{"compound": "CuAl2AsS2", "space_group": "I-4m2", "method": "r2SCAN+D3(BJ)+SOC", "formation enthalpy [eV atom⁻¹]": -0.84}
{"compound": "γ′-Ni3Al", "space_group": "Pm-3m", "system": "+0.8% biaxial strain in the (001) plane", "experiment": "unstrained Ni3Al (L12, Pm-3m): saturation moment per atom 0.0575 μB", "method": "HSE06", "total magnetic moment per atom [μB per atom]": 0.30}